Ta2AlC (space group P6_3/mmc), Zn_i / r²SCAN / local magnetic moment on Zn: 0 μB / Ω_rel: 9.8 Å3 / minimum Zn-Al distance: 2.27 Å / minimum Zn-Ta distance: 2.80 Å